Within HSE06 on r2SCAN geometries, an H atom (of a hydroxyl; nearest O at 1.009 and 1.55 Å; its O has Ga at 2.03 Å (which has 5 O), Zn at 2.09 Å (5 O), Ga at 2.10 Å (4 O)) at interstitial H (charge -1; as a hydroxyl; nearest metals Ga at 2.3 Å, Ga at 2.4 Å, Ga at 2.4 Å, Zn at 2.7 Å and Ga at 3.1 Å) in a-GaZnO (Ga:Zn = 5:1) (remark: such values missed their lab check, which had only other elements; a learned potential made the glass; metals trap two of the electrons; includes a lasting rearrangement of the glass) is found to have a quadrupolar coupling C_Q(²H) of 0.172 MHz and an EFG asymmetry parameter η of 0.14.
An H atom (neighbours In at 1.84 Å (which has 5 O); nearest O at 2.74 and 2.79 Å; H at 2.05 Å) at an O vacancy holding two H (charge +2; as one H on metal and a hydroxyl; the missing O was bonded to 4 In; nearest metals In at 2.1 Å, In at 2.5 Å, In at 2.6 Å, In at 3.1 Å and In at 3.7 Å) in amorphous In-Ga-Zn oxide (In:Ga:Zn = 3:1:1) was studied in DFT (r2SCAN) (remark: such values missed their lab check, which had only other elements; a learned potential made the glass), where its quadrupolar coupling C_Q(²H) equals 0.037 MHz and its EFG asymmetry parameter η equals 0.21.
Within DFT (r2SCAN), an H atom (of a hydroxyl; nearest O at 0.974 and 2.05 Å; its O has Zn at 1.96 Å (which has 4 O), Ga at 2.11 Å (5 O), Zn at 2.27 Å (5 O)) at interstitial H (charge -1; as a hydroxyl; nearest metals Zn at 2.4 Å, Zn at 2.5 Å, Ga at 2.6 Å, Ga at 2.8 Å and Zn at 3.0 Å) in a-GaZnO (Ga:Zn = 1:1) (remark: such values missed their lab check, which had only other elements; a learned potential made the glass; metals trap two of the electrons; includes a lasting rearrangement of the glass) is found to have a quadrupolar coupling C_Q(²H) of 0.269 MHz and an EFG asymmetry parameter η of 0.02.
Within DFT (r2SCAN), an H atom (neighbours In at 1.77 Å (which has 4 O), In at 1.97 Å (5 O); nearest O at 2.61 and 2.70 Å) at an O vacancy holding one H (charge -1; as H on metal; the missing O was bonded to 3 In; nearest metals In at 1.9 Å, In at 2.0 Å, In at 3.4 Å, In at 3.5 Å and Zn at 3.5 Å) in a-InZnO (In:Zn = 5:1) (remark: such values missed their lab check, which had only other elements; a learned potential made the glass; it may ionize in a larger cell; metals trap two of the electrons, and in HSE06 such forms are almost never as stable as charge +1) is found to have a quadrupolar coupling C_Q(²H) of 0.077 MHz and an EFG asymmetry parameter η of 0.13.
Within DFT (r2SCAN), an H atom (neighbours In at 1.81 Å (which has 4 O), In at 2.15 Å (5 O); nearest O at 2.58 and 2.64 Å) at an O vacancy holding one H (charge +1; as H on metal; the missing O was bonded to 3 In; nearest metals In at 2.0 Å, In at 2.3 Å, In at 2.4 Å, In at 3.1 Å and In at 3.2 Å) in a-InZnO (In:Zn = 2:1) (remark: such values missed their lab check, which had only other elements; a learned potential made the glass; the structure isn't a minimum in HSE06) is found to have a quadrupolar coupling C_Q(²H) of 0.041 MHz and an EFG asymmetry parameter η of 0.62.
An H atom (neighbours Zn at 1.65 Å (which has 3 O), Ga at 1.96 Å (3 O); nearest O at 2.52 and 2.55 Å) at an O vacancy with one H 2.1 Å away (charge -1; as H on metal; the missing O was bonded to 2 Ga and 1 Zn; the metals nearest to the vacant site are Ga at 1.4 Å, Ga at 1.4 Å, Zn at 1.9 Å, Ga at 3.8 Å and In at 3.8 Å) in low-density a-InGaZnO<sub>4</sub> model with ρ = 5.24 g·cm⁻³ was studied in DFT (r2SCAN) (remark: such values missed their lab check, which had only other elements; a learned potential made the glass; metals trap two of the electrons, and in HSE06 such forms are almost never as stable as charge +1), where its quadrupolar coupling C_Q(²H) equals 0.041 MHz and its EFG asymmetry parameter η equals 0.57.
Within HSE06 on r2SCAN geometries, an H atom (neighbours Ga at 1.56 Å (which has 3 O), Ga at 2.05 Å (3 O); nearest O at 2.45 and 2.63 Å) at an O vacancy holding one H (charge -1; as H on metal; the missing O was bonded to 3 Ga; nearest metals Ga at 1.5 Å, Ga at 1.7 Å, Ga at 2.1 Å, Zn at 3.6 Å and Ga at 3.6 Å) in amorphous Ga-Zn oxide (Ga:Zn = 2:1) (remark: such values missed their lab check, which had only other elements; a learned potential made the glass; metals trap two of the electrons) is found to have a quadrupolar coupling C_Q(²H) of 0.084 MHz and an EFG asymmetry parameter η of 0.14.
Within HSE06 on r2SCAN geometries, an H atom (neighbours Ga at 1.59 Å (which has 5 O); nearest O at 2.65 and 2.70 Å) at interstitial H (charge -1; as H on metal; nearest metals Ga at 1.6 Å, Ga at 2.9 Å, In at 3.0 Å, Zn at 3.5 Å and Ga at 3.5 Å) in amorphous InGaZnO_x (In/Ga/Zn molar ratio 3/2/1) (remark: such values missed their lab check, which had only other elements; a learned potential made the glass; usually not the lowest form at this charge) is found to have a quadrupolar coupling C_Q(²H) of 0.068 MHz and an EFG asymmetry parameter η of 0.04.
Within LAK on r2SCAN geometries, an H atom (of a hydroxyl; nearest O at 0.974 and 2.01 Å; its O has In at 2.11 Å (which has 5 O), In at 2.17 Å (5 O)) at interstitial H (charge -1; as a hydroxyl; nearest metals Ga at 2.5 Å, In at 2.7 Å, In at 2.8 Å, In at 3.2 Å and Ga at 3.2 Å) in amorphous In-Ga-Zn oxide (In:Ga:Zn = 1:4:1) (remark: such values missed their lab check, which had only other elements; a learned potential made the glass; metals trap two of the electrons, and in HSE06 such forms are almost never as stable as charge +1) is found to have a quadrupolar coupling C_Q(²H) of 0.268 MHz and an EFG asymmetry parameter η of 0.09.
An H atom (neighbours Ga at 1.63 Å (which has 4 O), In at 2.06 Å (5 O); nearest O at 2.39 and 2.68 Å) at an O vacancy with one H 2.9 Å away (charge -1; as H on metal; the missing O was bonded to 2 In and 2 Ga; the metals nearest to the vacant site are Zn at 0.9 Å, In at 2.2 Å, In at 2.4 Å, Ga at 2.6 Å and Zn at 3.4 Å) in amorphous InGaZnO_x (In/Ga/Zn molar ratio 2/3/1) was studied in LAK on r2SCAN geometries (remark: such values missed their lab check, which had only other elements; a learned potential made the glass; metals trap two of the electrons, and in HSE06 such forms are almost never as stable as charge +1), where its quadrupolar coupling C_Q(²H) equals 0.060 MHz and its EFG asymmetry parameter η equals 0.40.
Within DFT (r2SCAN), an H atom (of a hydroxyl; nearest O at 0.970 and 2.18 Å; its O has Ga at 1.96 Å (which has 4 O), Ga at 2.23 Å (5 O), In at 2.38 Å (6 O)) at an O vacancy holding two H (charge +2; as one H on metal and a hydroxyl; the missing O was bonded to 3 Ga; nearest metals Ga at 1.8 Å, Ga at 2.3 Å, Ga at 2.7 Å, Ga at 3.0 Å and Ga at 3.0 Å) in a-InGaO (In:Ga = 1:2) (remark: such values missed their lab check, which had only other elements; a learned potential made the glass) is found to have a quadrupolar coupling C_Q(²H) of 0.283 MHz and an EFG asymmetry parameter η of 0.05.
An H atom (of a hydroxyl; nearest O at 0.997 and 1.67 Å; its O has Ga at 1.91 Å (which has 4 O), Ga at 1.94 Å (5 O)) at interstitial H (charge +1; as a hydroxyl; nearest metals Ga at 2.4 Å, Ga at 2.5 Å, Ga at 2.5 Å, Zn at 2.6 Å and In at 3.1 Å) in amorphous InGaZnO_x (In/Ga/Zn molar ratio 1/3/2) was studied in HSE06 on r2SCAN geometries (remark: such values missed their lab check, which had only other elements; a learned potential made the glass), where its quadrupolar coupling C_Q(²H) equals 0.197 MHz and its EFG asymmetry parameter η equals 0.07.